Computed values

Q: What does r2SCAN meta-GGA give for Ni6ZnAl8 (R-3)?
A: The absorption of a small sphere in water (400 to 700 nm) is 18 μm²/μm³ and the absorption of a small sphere in water (700 to 1350 nm) is 8.1 μm²/μm³.

Task: estimate the r2SCAN meta-GGA result for Nb5Al2C3 (R-3m, no. 166).
Answer: absorption of a small sphere in water (400 to 700 nm) 11 μm²/μm³ and absorption of a small sphere in water (700 to 1350 nm) 4.1 μm²/μm³

Q: What does r2SCAN meta-GGA give for LaZr (Pbcm, no. 57)?
A: The absorption of a small sphere in water (400 to 700 nm) is 13 μm²/μm³ and the absorption of a small sphere in water (700 to 1350 nm) is 3.6 μm²/μm³.

Q: What does r2SCAN meta-GGA give for GaNb2S4 (Imm2, no. 44)?
A: The absorption of a small sphere in water (400 to 700 nm) is 6.8 μm²/μm³ and the absorption of a small sphere in water (700 to 1350 nm) is 3.1 μm²/μm³.

Q: What does r2SCAN meta-GGA give for La5PtGa2 (Pbam, no. 55)?
A: The absorption of a small sphere in water (400 to 700 nm) is 23 μm²/μm³ and the absorption of a small sphere in water (700 to 1350 nm) is 5.1 μm²/μm³.

Task: estimate the r2SCAN meta-GGA result for Ba3Mg7In2 (P2/m, no. 10).
Answer: absorption of a small sphere in water (400 to 700 nm) 24 μm²/μm³ and absorption of a small sphere in water (700 to 1350 nm) 6.5 μm²/μm³

Q: What does r2SCAN meta-GGA give for Sc2ZnAl3 (P63/mmc)?
A: The absorption of a small sphere in water (400 to 700 nm) is 14 μm²/μm³ and the absorption of a small sphere in water (700 to 1350 nm) is 5.7 μm²/μm³.

Q: What does r2SCAN meta-GGA give for Sr3Mg2In9 (Immm)?
A: The absorption of a small sphere in water (400 to 700 nm) is 11 μm²/μm³ and the absorption of a small sphere in water (700 to 1350 nm) is 4.6 μm²/μm³.

Q: What does r2SCAN meta-GGA give for HoOsB4 (Pbam, no. 55)?
A: The absorption of a small sphere in water (400 to 700 nm) is 10 μm²/μm³ and the absorption of a small sphere in water (700 to 1350 nm) is 6.8 μm²/μm³.

Task: estimate the r2SCAN meta-GGA result for CuZr4Se8 (F-43m).
Answer: absorption of a small sphere in water (400 to 700 nm) 16 μm²/μm³ and absorption of a small sphere in water (700 to 1350 nm) 2.3 μm²/μm³

Task: estimate the r²SCAN+rVV10 result for Hg4Te3S (R3m).
Answer: absorption of a small sphere in water (400 to 700 nm) 13 μm²/μm³ and absorption of a small sphere in water (700 to 1350 nm) 2.8 μm²/μm³

Task: estimate the r2SCAN meta-GGA result for CaPd7Sb2 (I4/mmm).
Answer: absorption of a small sphere in water (400 to 700 nm) 18 μm²/μm³ and absorption of a small sphere in water (700 to 1350 nm) 6.0 μm²/μm³